DFT results

SO3 (space group R-3c) was studied in PBE (remark: doubtful), where its E_f equals -0.18 eV per atom. In experiments on SO3 (I, β), the formation enthalpy is -108.63 kcal/mol, or -1.1777 eV/atom (298 K).
Within PBE, a (112̄0)-oriented CoNi₂Si₆ surface (space group P3̄m1) (5.7 Å thick film) is found to have an avg. NN distance rNN of 2.319 Å, a distance between the top and bottom atomic planes of the slab of 4.008 Å and a shortest interatomic distance d_min of 2.297 Å.